Computed values

- diamond cubic Si (Fd-3m), As on Si's site next to Pt on Si's site, charge 0, spin 1/2, about Cs symmetry, nucleus: Pt with 3 Si at 2.31 to 2.33 Å and 1 As at 2.43 Å, part of the defect and with the most spin: DD-PBE0 on HSE06 geometries (remark: transition-metal guests' couplings missed their lab check; much of the isotropic part may be the PAW potential's error; the orbital term is left out, and may be large) ¹⁹⁵Pt isotropic hyperfine constant -233 MHz
- beta-Si3N4, Pt interstitial defect, charge +1, spin 1/2, about Ci symmetry, nucleus: Pt with 6 N at 2.40 to 2.67 Å, part of the defect and with the most spin: PBEsol on HSE06 geometries (remark: transition-metal guests' couplings missed their lab check; much of the isotropic part may be the PAW potential's error; the orbital term is left out, and may be large) ¹⁹⁵Pt isotropic hyperfine constant -1644 MHz
- alpha-quartz SiO2, substitutional Pt impurity at the Si site, charge +1, spin 1/2, about C2 symmetry, nucleus: Pt with 4 O at 1.83 to 1.89 Å, part of the defect and with the most spin: DD-PBE0 on HSE06 geometries (remark: transition-metal guests' couplings missed their lab check; the ground state is unsure; much of the isotropic part may be the PAW potential's error; the orbital term is left out, and may be large) ¹⁹⁵Pt isotropic hyperfine constant -1414 MHz